{"compound": "ScZrCu2(110) surface", "space_group": "P4/mmm", "system": "4.5 Å thick film", "method": "GGA-PBEsol", "work function Φ [eV]": 3.6}
{"compound": "RbAsF6(11-20) surface", "space_group": "R-3", "system": "11.7 Å thick film", "method": "GGA-PBE", "average nearest-neighbour interatomic distance [Å]": 1.931, "film thickness (nucleus to nucleus) [Å]": 10.54, "shortest interatomic distance d_min [Å]": 1.763}
{"compound": "ordered SnPtSe1.5S2.5", "system": "atomically thin sheet", "method": "r²SCAN", "remark": "doubtful: it includes the strain energy of another functional's geometry", "ΔE_mix vs. isostructural 2D SnPtS4 and 2D SnPtSe4 [meV atom⁻¹]": 17.61}
{"compound": "Al2GaP2As(11-20) surface", "space_group": "P3m1", "system": "7.8 Å thick film", "method": "GGA-PBEsol", "surface energy [J m⁻²]": 0.9}
{"compound": "GaAlN2", "space_group": "P3m1", "system": "(11-20) surface, 7.9 Å film", "method": "PBE+D4", "remark": "doubtful: it includes the strain energy of another functional's geometry", "surface energy [J m⁻²]": 2.4}
{"compound": "TaGeSi(0001) surface", "space_group": "P3212", "system": "13.4 Å thick film", "method": "LDA", "calculated Eg [eV]": 0.0, "observed": "bulk TaGeSi (phase not stated): band gap 0 eV (metallic, no gap)"}
{"compound": "Ga3B2As5", "space_group": "Cm", "system": "neutral point defect B_As (site 4 of 5), vs. pure elements, 30 atoms/cell", "method": "GGA-PBEsol", "E_f [eV]": 3.1}
{"compound": "CuBS2(110) surface", "space_group": "I-42d", "system": "3.6 Å thick film", "method": "GGA-PBE", "surface energy [J m⁻²]": 0.1}